| Crystal | Space group | Case | Functional | Remark | Near-Fermi-level density of states (DOS, window half-width ≈ 0.4 eV) [states/eV per atom] |
|---|---|---|---|---|---|
| Al₆N₅Sb | #8 | - | r2SCAN | - | 0.098 |
| WSnS₄ | #51 | +0.5% strain applied along the [010] axis | PBE+D3(BJ) | doubtful | 0.313 |